Calculated properties

1. Mn3Pt7 (C2/m), -1% uniaxial strain along [010]: PET-OMat-S (machine-learned potential) strain energy per atom 0.631 meV per atom, σ (uniaxial, tension positive) -1.286 GPa
2. Pb2Sn2S3Te (Pmm2), -2.4% uniaxial strain along [100]: PET-OMat-S (machine-learned potential) strain energy per atom 2.095 meV per atom, σ (uniaxial, tension positive) -0.990 GPa
3. monoclinic ordered Li2Si0.5Ge0.5S3 (Cm), -1.5% biaxial strain parallel to (001): GGA-PBEsol strain energy per atom 2.199 meV per atom, average in-plane stress (tensile positive) -1.090 GPa
4. SrO2 (C2/c), +1.5% shear strain between [010] and [001]: PET-OMat-S (machine-learned potential) strain energy per atom 0.338 meV per atom, shearing stress (τ) 0.480 GPa
5. trigonal Sn2GeSeTe2 (P3m1), -3% biaxial strain parallel to (0001): GGA-PBEsol strain energy per atom 11.83 meV per atom, average in-plane stress (tensile positive) -1.187 GPa
6. Mg2CdZnO4 (Pm), +1.6% uniaxial strain along [100]: MACE-MPA-0+D3(BJ) (machine-learned potential) strain energy per atom 1.138 meV per atom, σ (uniaxial, tension positive) 1.805 GPa
7. orthorhombic Gd2B3C2 (Cmmm), uniaxial strain ∥ [001]: -0.75%: CHGNet 0.3.0 (machine-learned potential) strain energy per atom 0.279 meV per atom, σ (uniaxial, tension positive) -0.960 GPa
8. tetragonal Ca4Sb2S (I-42d), +1% biaxial strain parallel to (001): GGA-PBEsol strain energy per atom 1.598 meV per atom, average in-plane stress (tensile positive) 0.984 GPa
9. rhombohedral TiBi2FeO6 (R-3), -3% biaxial strain parallel to (0001): PET-OMat-S (machine-learned potential) strain energy per atom 17.55 meV per atom, average in-plane stress (tensile positive) -7.166 GPa
10. tetragonal PtS, (001) biaxial strain, ε∥ = +1.5%, ε⊥ = 0: PET-OMAD-S (machine-learned potential) strain energy per atom 5.864 meV per atom, average in-plane stress (tensile positive) 3.203 GPa
11. monoclinic LaY3Ge2Mo2O16 (C2), -1.5% biaxial strain parallel to (010): GGA-PBEsol strain energy per atom 5.268 meV per atom, average in-plane stress (tensile positive) -4.685 GPa
12. Sc5IrIn4 (P4/mmm), +0.5% biaxial strain in the (001) plane: MACE-MPA-0 (machine-learned potential) strain energy per atom 0.199 meV per atom, average in-plane stress (tensile positive) 0.290 GPa
13. tetragonal Ta5Nb4 (I4/mmm), uniaxial strain ∥ [001]: +3%: PET-MAD-S 1.6 (machine-learned potential) strain energy per atom 2.600 meV per atom, σ (uniaxial, tension positive) 1.671 GPa
14. trigonal MgZn2O3 (P-3m1), (0001) biaxial strain, ε∥ = +1.6%, ε⊥ = 0: GGA-PBEsol strain energy per atom 5.949 meV per atom, average in-plane stress (tensile positive) 6.289 GPa
15. Pb5SnZnSe7 (R3m), +2% uniaxial strain along [0001]: GGA-PBEsol strain energy per atom 1.475 meV per atom, σ (uniaxial, tension positive) 0.918 GPa
16. cubic SrTiO3, sheared by +4.5% between the [001] and [110] axes: PET-OMAD-S+D3(BJ) (machine-learned potential) strain energy per atom 8.449 meV per atom, shearing stress (τ) 5.207 GPa
17. tetragonal BaAg2Ge2 (I4/mmm), uniaxial strain ∥ [100]: +2.4%: SevenNet-l3i5 (machine-learned potential) strain energy per atom 2.205 meV per atom, σ (uniaxial, tension positive) 1.233 GPa
18. BaOsGeO6 (P312), +3.6% shear strain between [1-100] and [11-20]: MS-B86bl strain energy per atom 3.267 meV per atom, shearing stress (τ) 1.905 GPa
19. orthorhombic Sn2Pb2GeSTe4 (Imm2), (001) biaxial strain, ε∥ = +1%, ε⊥ = 0: SevenNet-l3i5 (machine-learned potential) strain energy per atom 1.881 meV per atom, average in-plane stress (tensile positive) 0.907 GPa
20. tetragonal Hf2Ge (I4/mcm), uniaxial strain ∥ [001]: +0.5%: GGA-PBEsol strain energy per atom 0.334 meV per atom, σ (uniaxial, tension positive) 1.180 GPa
21. Ru2PtPdNi4 (Pmm2), +2% biaxial strain in the (010) plane: PET-OMAD-S (machine-learned potential) strain energy per atom 8.776 meV per atom, average in-plane stress (tensile positive) 5.508 GPa
22. Y2AuMg (Fm-3m), -2% biaxial strain in the (111) plane: PET-OMat-S (machine-learned potential) strain energy per atom 6.985 meV per atom, average in-plane stress (tensile positive) -2.282 GPa
23. orthorhombic Ni3Fe (Pmmn), -2% biaxial strain parallel to (001): EAM (force field) strain energy per atom 6.812 meV per atom, average in-plane stress (tensile positive) -4.947 GPa
24. In2Ga2PSb3 (P3m1), -1.6% biaxial strain in the (0001) plane: optPBE-vdW strain energy per atom 4.566 meV per atom, average in-plane stress (tensile positive) -1.439 GPa
25. tetragonal NaFe2Sb2 (I4/mmm), [100] axis strained by +1.6%, remaining dimensions unchanged: PET-OMat-S (machine-learned potential) strain energy per atom 0.655 meV per atom, σ (uniaxial, tension positive) 0.610 GPa
26. Sc2GaF9 (P-3m1), -3.6% uniaxial strain along [0001]: GGA-PBEsol strain energy per atom 3.844 meV per atom, σ (uniaxial, tension positive) -2.156 GPa
27. HfSiSe (P4/nmm), +2% biaxial strain in the (100) plane, other dimensions held: GGA-PBEsol strain energy per atom 11.32 meV per atom, average in-plane stress (tensile positive) 5.059 GPa
28. tetragonal ordered In4.5Ga0.5Pb (P4/mmm), +1.5% biaxial strain parallel to (010): PET-OMat-S (machine-learned potential) strain energy per atom -0.383 meV per atom, average in-plane stress (tensile positive) -0.103 GPa
29. rutile MgF2, -3% biaxial strain parallel to (001): r2SCAN+D3(BJ) strain energy per atom 14.45 meV per atom, average in-plane stress (tensile positive) -6.952 GPa
30. rhombohedral Ba2LaRuO6 (R-3), uniaxial strain ∥ [0001]: +1%: MACE-MPA-0+D3(BJ) (machine-learned potential) strain energy per atom 0.505 meV per atom, σ (uniaxial, tension positive) 1.002 GPa
31. trigonal InMnVF6 (P312), uniaxial strain ∥ [11-20]: -2.4%: MACE-MPA-0 (machine-learned potential) strain energy per atom 1.318 meV per atom, σ (uniaxial, tension positive) -0.932 GPa
32. LaAg3Sb2 (P-3m1), +3.38% shear strain between [1-100] and [11-20]: vdW-DF2 strain energy per atom 2.613 meV per atom, shearing stress (τ) 0.898 GPa